According to r2SCAN+U+rVV10, BaNiO2 (Cmcm) has a net magnetization of 0.00 μB/atom.
According to r2SCAN+rVV10, NaMo8In (P4/nmm) has a net magnetization of 0.00 μB/atom.
At the DFT (r2SCAN) level, Ni3InC (P63/mmc) shows a net magnetization of 0.00 μB/atom.
At the DFT (r2SCAN) level, Sr2CO4 (Pnma) shows a net magnetization of 0.00 μB/atom.
According to r2SCANh, Cu16ReB15S32 (P-4) has a net magnetization of 0.00 μB/atom.
According to DFT (r2SCAN), SrAgAs (P63/mmc) has a net magnetization of 0.00 μB/atom.
According to hybrid DFT (HSE06), GaTi2(PO4)3 (R-3c) has a net magnetization of 0.00 μB/atom.
At the DFT (r2SCAN) level, Sr8Ru15P16 (P-4m2) shows a net magnetization of 0.00 μB/atom.
At the r2SCAN+rVV10 level, Ba3GaSe5 (C2/m) shows a net magnetization of 0.00 μB/atom.
According to DFT (r2SCAN), Ca15Ge9O32 (P1) has a net magnetization of 0.00 μB/atom.
According to DFT (r2SCAN), Lu5Ge3 (I4/mcm) (remark: the magnetic order is undecided) has a net magnetization of 0.15 μB/atom.
According to DFT (r2SCAN), Cd15ZnSe15S17 (R3) has a net magnetization of 0.00 μB/atom.
According to DFT (r2SCAN), Ag9Ta8O24 (R-3) has a net magnetization of 0.00 μB/atom.
According to DFT (r2SCAN), Rb2HfO2F2 (I4/mmm) has a net magnetization of 0.00 μB/atom.
According to r2SCAN+rVV10, LaTa3W3MoS14 (P-6) has a net magnetization of 0.00 μB/atom.
At the DFT (r2SCAN) level, Zr3Re10N20 (Pnnm) shows a net magnetization of 0.00 μB/atom.
At the r2SCAN+rVV10 level, potassium trithiostannate (P-1) shows a net magnetization of 0.00 μB/atom.
According to DFT (r2SCAN), Hf32CuC28S8 (P3m1) has a net magnetization of 0.00 μB/atom.
At the DFT (r2SCAN) level, CaCdSi2P4 (Pc) shows a net magnetization of 0.00 μB/atom.
At the r2SCANh level, Ca6Cu6BiSbP4 (Amm2) shows a net magnetization of 0.00 μB/atom.
According to r2SCAN+rVV10, ScZr3C3 (P2/m) has a net magnetization of 0.00 μB/atom.
At the DFT (r2SCAN) level, PtIn2 (Fm-3m) shows a net magnetization of 0.00 μB/atom.
At the DFT (r2SCAN) level, Mg5RuTe36O78 (P3) shows a net magnetization of 0.00 μB/atom.
At the DFT (r2SCAN) level, ZnBeO2 (Pna21) shows a net magnetization of 0.00 μB/atom.